Computed values

Task: estimate the DFT-r2SCAN result for an O vacancy with added 2 H near the interface of SiO2 on Si(001) (model 3) (1.8 Å from interface 1 on the amorphous SiO2 side) (remark: one site in one model; a metastable level in HSE06; the passivant doesn't stay bonded at the defect; the same calculation in HSE06 missed its lab check).
Answer: thermodynamic charge-state transition energy (+2/+1) from the top of the silicon valence band 0.28 eV

Task: estimate the HISS result for an O vacancy near the interfaces of HfO2 over SiO2 on Si(001) (located 4.6 Å into the amorphous HfO2 film from interface 3, the second SiO2/HfO2 interface, bonded to 3 Hf atoms) (remark: one site in one model; includes a wider rearrangement of the stack; not converged with the cell's size; a lower structure may be missing; the same calculation in HSE06 missed its lab check).
Answer: thermodynamic charge-state transition energy (+2/0) from the top of the silicon valence band 0.93 eV

Task: estimate the HISS result for interstitial O in the HfO2/Si(001) interface region (0.6 Å into the Si from interface 2, the lower (001) face of Si against HfO2, bonded to 2 Si at charge 0, bonded to 1 Hf + 1 Si at charge -2) (remark: one site in one model; one charge is only metastable; includes a wider rearrangement of the stack; its rebonding leaves an atom further out short of a bond; the defect moves or rebonds away from this site; its depth differs with its charge; the same calculation in HSE06 missed its lab check).
Answer: thermodynamic charge-state transition energy (0/-1) from the top of the silicon valence band 1.99 eV and thermodynamic charge-state transition energy (-1/-2) from the top of the silicon valence band 1.52 eV

Task: estimate the DFT-r2SCAN result for Si-site S complexed with H in the vicinity of the Si(001)–Si4O5N2 interface (2.9 Å from interface 1 on the Si side) (remark: one site in one model; the same calculation in HSE06 missed its lab check).
Answer: thermodynamic charge-state transition energy (+1/0) from the top of the silicon valence band 0.76 eV

Task: estimate the DFT-HSE06 result for interstitial O in the Al2O3/Si(001) interface region (5.2 Å into the amorphous Al2O3 from interface 2, the lower (001) face of Si against Al2O3, bonded to 2 Al + 1 O at charge 0, bonded to 3 Al at charge -2) (remark: one site in one model; one charge is only metastable; its depth differs with its charge; this method missed its lab check).
Answer: thermodynamic charge-state transition energy (0/-2) from the top of the silicon valence band -0.92 eV, (0/-2) charge transition level below the CBM of Si 2.05 eV, defect level (0/-2) above E_V of a-Al2O3 2.08 eV and thermodynamic transition level (0/-2), energy below the conduction band minimum of amorphous Al2O3 3.35 eV

Q: What does DFT-HSE06 give for interstitial O near the interfaces of Hf0.5Zr0.5O2 on an interfacial SiO2 layer on Si(001) (1.5 Å into the amorphous SiO2 from interface 2, the first interface of SiO2 with Hf0.5Zr0.5O2, bonded to 1 O + 1 Si at charge 0, bonded to 2 Si at charge -2) (remark: one site in one model; one charge is only metastable; not converged with the cell's size; this method missed its lab check)?
A: The thermodynamic charge-state transition energy (0/-2) from the top of the silicon valence band is -0.65 eV, the (0/-2) charge transition level below the CBM of Si is 1.77 eV, the defect level (0/-2) above E_V of a-SiO2 is 2.95 eV, the thermodynamic transition level (0/-2), energy below the conduction band minimum of amorphous SiO2 is 4.53 eV, the defect level (0/-2) above E_V of a-Hf0.5Zr0.5O2 is 2.46 eV and the thermodynamic transition level (0/-2), energy below the conduction band minimum of amorphous Hf0.5Zr0.5O2 is 2.85 eV.

Q: What does HISS give for a near-interfacial V_Si center in a Si3N4-on-Si(111) stack (1.7 Å on the Si side of interface 1, site bonded to 4 Si atoms) (remark: one site in one model; one charge is only metastable; the defect moves or rebonds away from this site; the same calculation in HSE06 missed its lab check)?
A: The thermodynamic charge-state transition energy (+2/0) from the top of the silicon valence band is -0.14 eV, the thermodynamic charge-state transition energy (+1/0) from the top of the silicon valence band is -0.51 eV, the thermodynamic charge-state transition energy (0/-1) from the top of the silicon valence band is 2.69 eV and the thermodynamic charge-state transition energy (0/-2) from the top of the silicon valence band is 2.10 eV.

Task: estimate the DFT-HSE06 result for an O vacancy near the interfaces of ZrO2 over SiO2 on Si(001) (a-SiO2, 1.7 Å from interface 3, the 2nd SiO2/ZrO2 interface, site with 2 Si neighbours) (remark: one site in one model; one charge is only metastable; includes a wider rearrangement of the stack; not converged with the cell's size; this method missed its lab check).
Answer: thermodynamic charge-state transition energy (+2/+1) from the top of the silicon valence band 1.21 eV, (+2/+1) charge transition level below the CBM of Si -0.08 eV, defect level (+2/+1) above E_V of a-ZrO2 4.50 eV, thermodynamic transition level (+2/+1), energy below the conduction band minimum of amorphous ZrO2 0.56 eV, defect level (+2/+1) above E_V of a-SiO2 5.03 eV and thermodynamic transition level (+2/+1), energy below the conduction band minimum of amorphous SiO2 2.44 eV